{"formula": "Ir3PtPd3Al", "sg": "C2/c", "xc": "r2SCAN", "remark": "without LO-TO splitting", "top zone-centre optical mode [1/cm]": 275}
{"formula": "HfAuGeSi", "sg": "P4/nmm", "xc": "WC", "DOS within ~0.2 eV of E_F [states/eV per atom]": 0.420}
{"formula": "Sc₂SiO₅ (scandium oxyorthosilicate)", "sg": "Pnma", "xc": "rigid-ion Morse (force field)", "volume [Å³/atom]": 12.7}
{"formula": "Zn₅S₂Se₂Te", "sg": "C2/m", "xc": "HSE06", "calculated E_g [eV]": 0.00}